vdW-DF run on NbW2S5Te in #8, (010) in-plane biaxial strain of -1.5%, no out-of-plane cell relaxation finished: D(E) averaged from about 0.2 eV below to about 0.2 eV above EF = 0.373 states/eV per atom
MS-PBEl run on Fe2NiAlC in #123 finished: D(E) averaged from about 0.2 eV below to about 0.2 eV above EF = 0.424 states/eV per atom, spin polarization ratio near the Fermi energy = -10.13 %, maximum spin magnetic moment on a single atom = 1.076 μB
r2SCAN-L run on TaSb in #198, constrained to the ScSb lattice finished: D(E) averaged from about 0.2 eV below to about 0.2 eV above EF = 1.090 states/eV per atom
MVS run on NiAs-type niobium(II) sulfide, 2.5 GPa finished: D(E) averaged from about 0.2 eV below to about 0.2 eV above EF = 0.657 states/eV per atom, mean carrier speed at the Fermi energy = 5.350 10⁵ m/s
TM run on Ta4Au in #69 finished: D(E) averaged from about 0.2 eV below to about 0.2 eV above EF = 0.949 states/eV per atom
DFT-LDA run on Ca6In2O in #225, +1% (110) biaxial strain finished: D(E) averaged from about 0.2 eV below to about 0.2 eV above EF = 1.083 states/eV per atom
vdW-DF3-opt2 run on Ti3MoB4 in #166, constrained to the Ti3CrB4 lattice finished: D(E) averaged from about 0.2 eV below to about 0.2 eV above EF = 0.379 states/eV per atom
MS-PBEl run on ordered K2Au2Sn0.5Ge0.5 in #5 finished: D(E) averaged from about 0.2 eV below to about 0.2 eV above EF = 0.248 states/eV per atom
SOGGA run on ZrAu2Al in #194, -0.8% (0001) biaxial strain finished: D(E) averaged from about 0.2 eV below to about 0.2 eV above EF = 0.497 states/eV per atom, ΔE vs. the undeformed cell = 2.042 meV atom⁻¹, average in-plane stress (σxx + σyy)/2 (tensile > 0) = -2.298 GPa
DFT (PBEsol) run on A15 trivanadium silicide in #223, -0.75% uniaxial deformation along [111] finished: D(E) averaged from about 0.2 eV below to about 0.2 eV above EF = 1.505 states/eV per atom, ΔE vs. the undeformed cell = 0.366 meV atom⁻¹, tension-positive uniaxial stress = -1.389 GPa
DFT-LDA run on ordered Zr2Te2.5S0.5 in #12, +3% (010) biaxial strain finished: D(E) averaged from about 0.2 eV below to about 0.2 eV above EF = 0.365 states/eV per atom
DFT-LDA run on PbSn2HgTe4 in #65 finished: D(E) averaged from about 0.2 eV below to about 0.2 eV above EF = 0.267 states/eV per atom
WC run on HfTa4W5 in P4/mmm finished: D(E) averaged from about 0.2 eV below to about 0.2 eV above EF = 0.895 states/eV per atom
DFT-LDA run on MgCd2Ni2O5 in #8 finished: D(E) averaged from about 0.2 eV below to about 0.2 eV above EF = 0.372 states/eV per atom, spin polarization ratio near the Fermi energy = -15.36 %, maximum spin magnetic moment on a single atom = 1.124 μB
WC run on Sc4RuPd2Zn in #166 (remark: doubtful: the k-mesh, or the interpolation on it, may be too coarse) finished: D(E) averaged from about 0.2 eV below to about 0.2 eV above EF = 0.582 states/eV per atom
r2SCAN+D3(BJ)+SOC run on HfAu4 in #139, constrained to the NbAu4 lattice finished: D(E) averaged from about 0.2 eV below to about 0.2 eV above EF = 0.515 states/eV per atom
hybrid DFT (HSE06) run on alpha-elemental bismuth, +2% (10-10) biaxial strain finished: D(E) averaged from about 0.2 eV below to about 0.2 eV above EF = 0.055 states/eV per atom
AM05 run on PbSiAs2 in I-42d finished: D(E) averaged from about 0.2 eV below to about 0.2 eV above EF = 0.039 states/eV per atom
hybrid DFT (HSE06) run on TiSe (titanium(II) selenide) in #187 finished: D(E) averaged from about 0.2 eV below to about 0.2 eV above EF = 0.112 states/eV per atom
rVV10 run on PdSe in R-3m finished: D(E) averaged from about 0.2 eV below to about 0.2 eV above EF = 0.614 states/eV per atom, mean carrier speed at the Fermi energy = 6.026 10⁵ m/s, Hill-averaged shear modulus GH = 16.09 GPa, E_Hill = 44.49 GPa, C11 = 99.35 GPa, C12 = 68.37 GPa
DFT-LDA run on BaTaCoO6 in #149, constrained to the BaTaRhO6 lattice finished: D(E) averaged from about 0.2 eV below to about 0.2 eV above EF = 0.473 states/eV per atom, spin polarization ratio near the Fermi energy = -99.39 %, maximum spin magnetic moment on a single atom = 1.275 μB
DFT (PBEsol) run on TaIr2 in #181 finished: D(E) averaged from about 0.2 eV below to about 0.2 eV above EF = 0.926 states/eV per atom
DFT (r2SCAN) run on Mo3Sb in #223 finished: D(E) averaged from about 0.2 eV below to about 0.2 eV above EF = 0.661 states/eV per atom
r2SCAN+SOC run on Rb3K2HgSb2 in #166 finished: D(E) averaged from about 0.2 eV below to about 0.2 eV above EF = 0.542 states/eV per atom
vdW-DF-cx run on PtS2 in P-3m1, on the lattice of NiS2 finished: D(E) averaged from about 0.2 eV below to about 0.2 eV above EF = 0.164 states/eV per atom, mean carrier speed at the Fermi energy = 5.020 10⁵ m/s, Hill-averaged shear modulus GH = 75.84 GPa, E_Hill = 190.1 GPa, C11 = 311.8 GPa, C12 = 112.0 GPa
LDA+SOC run on MgMnZn2N in #123, constrained to the MgMnNi2N lattice finished: D(E) averaged from about 0.2 eV below to about 0.2 eV above EF = 0.628 states/eV per atom, maximum spin magnetic moment on a single atom = 1.150 μB, magnitude of the largest atomic orbital magnetic moment = 0.055 μB
HISS run on Fe3Sn in #194, +1% strain along the [1-100] axis, no transverse cell relaxation finished: D(E) averaged from about 0.2 eV below to about 0.2 eV above EF = 0.265 states/eV per atom, spin polarization ratio near the Fermi energy = -16.04 %
DFT (r2SCAN) run on rocksalt mercury(II) sulfide in #225 finished: D(E) averaged from about 0.2 eV below to about 0.2 eV above EF = 0.449 states/eV per atom, mean carrier speed at the Fermi energy = 5.096 10⁵ m/s
DFT-LDA run on Ru2Ir3Co in #38, +2% strain along the [100] axis, no transverse cell relaxation finished: D(E) averaged from about 0.2 eV below to about 0.2 eV above EF = 1.144 states/eV per atom, spin polarization ratio near the Fermi energy = 1.82 %, maximum spin magnetic moment on a single atom = 0.689 μB
hybrid DFT (HSE06) run on ScSi2 (scandium disilicide) in #225 finished: D(E) averaged from about 0.2 eV below to about 0.2 eV above EF = 0.360 states/eV per atom, mean carrier speed at the Fermi energy = 9.316 10⁵ m/s
DFT (r2SCAN) run on ordered Sn0.5Ge0.5Si2C2 in #8, -1.2% (010) biaxial strain finished: D(E) averaged from about 0.2 eV below to about 0.2 eV above EF = 0.069 states/eV per atom, ΔE vs. the undeformed cell = 4.439 meV atom⁻¹, average in-plane stress (σxx + σyy)/2 (tensile > 0) = -4.379 GPa
DFT (PBEsol) run on ordered TiSi0.5Ge0.5 in #12, +0.5% (100) biaxial strain finished: D(E) averaged from about 0.2 eV below to about 0.2 eV above EF = 0.533 states/eV per atom, ΔE vs. the undeformed cell = 0.296 meV atom⁻¹, average in-plane stress (σxx + σyy)/2 (tensile > 0) = 0.716 GPa